First-principles data

We ran r²SCAN on orthorhombic ordered SrHf0.5Ti0.5O3 [Amm2, #38] (-2.4% uniaxial strain along [100]) (remark: doubtful) and found that its conduction-band effective mass is 2.11 mₑ.
We ran PBEsol on tetragonal Li2PbGeS4 [I-4, #82] and found that its conduction-band effective mass is 0.91 mₑ.